Calculated properties

the bcc Mo(001) / 6.7 N atoms per nm² / bcc Mo(001) junction, listed from the bottom up, close-packed rows parallel; PBEsol (remark: the same calculation in r2SCAN missed its lab check; an idealized interface); work of separation (at the weakest cut): 4.51 J/m²